Calculated properties

ordered Ga0.25Al0.75Sb(11-20) in R3m, rhombohedral, thickness t = 6.6 Å / GGA-PBE / electron affinity χ 4.76 eV
ordered InP0.5As0.5(11-20) in R3m, rhombohedral, thickness t = 6.3 Å / r²SCAN+D4 / electron affinity χ 4.52 eV
CaHfO2F2(11-20) in R3m, rhombohedral, thickness t = 5.5 Å / HSE06@PBE / electron affinity χ 2.09 eV
ordered Hf0.5Zr0.5PI0.75Cl0.25, free-standing 2D crystal / WC (remark: doubtful) / electron affinity χ 4.32 eV
scheelite-type zirconium orthosilicate(001), thickness t = 10.6 Å / HSE06@PBE / electron affinity χ 2.62 eV
InGa2As3 in Cmc21, (010) surface, 7.1 Å film / r²SCAN / electron affinity χ 3.80 eV
ordered Hf0.75Ti0.25O2(001) in Immm, orthorhombic, thickness t = 10.1 Å / GGA-PBEsol / electron affinity χ 5.37 eV
beta-digallium triselenide(010) in Cc, monoclinic, thickness t = 5.8 Å / GGA-PBE / electron affinity χ 3.98 eV
GeSiO4 in P21/c, (001) surface, 7.0 Å film / GGA-PBE / electron affinity χ 4.14 eV
tungsten sulfide selenide in P-3m1, trigonal, free-standing 2D crystal, number of layers: 2 / HSE06@PBE / electron affinity χ 3.95 eV
alpha-cristobalite silicon dioxide(100), thickness t = 7.6 Å / MS2 / electron affinity χ 1.96 eV; vs measured: SiO2 (amorphous): electron affinity 0.9 eV (300 K, approximate)
GaBAs2(11-20) in R3m, rhombohedral, thickness t = 11.2 Å / HSE06@PBE / electron affinity χ 4.08 eV
Sc2InN3(010) in Immm, orthorhombic, thickness t = 6.9 Å / GGA-PBE / electron affinity χ 2.89 eV
HfSnS4 in Pc, (010) surface, 18.9 Å film / AM05 / electron affinity χ 5.38 eV
ordered In0.4Ga0.4Al0.2P(010) in Imm2, orthorhombic, thickness t = 6.0 Å / TPSS / electron affinity χ 4.92 eV
HfSSe in P-3m1, trigonal, free-standing 2D crystal, number of layers: 4 / PBE+D3(BJ) / electron affinity χ 5.10 eV
GeIBr, sheet / HSE06 / electron affinity χ 3.68 eV
boron nitride in P-6m2, hexagonal, free-standing 2D crystal, number of layers: 2 / LDA (remark: doubtful) / electron affinity χ 1.81 eV; vs measured: BN (cubic, F-43m): electron affinity -0.3 eV
MgZr2O5 in Cmcm, (001) surface, 5.2 Å film / PW91 / electron affinity χ 2.01 eV
FeAsCl in Pmn21, (010) surface, 22.9 Å film / r²SCAN (remark: doubtful) / electron affinity χ 4.71 eV
ZrSSe in P-3m1, trigonal, free-standing 2D crystal, number of layers: 3 / LDA (remark: doubtful) / electron affinity χ 5.56 eV
A-lanthanum(III) oxide(0001), thickness t = 12.1 Å / GGA-PBE / electron affinity χ 1.30 eV; vs measured: La2O3 (P-3m1): electron affinity 1.9 eV
Rb2PtC2 in P-3m1, (11-20) surface, 11.0 Å film / r²SCAN / electron affinity χ 1.00 eV
Hf3S4Se2 in Cm, monoclinic, free-standing 2D crystal, 1L / PBE+D3(BJ) / electron affinity χ 5.05 eV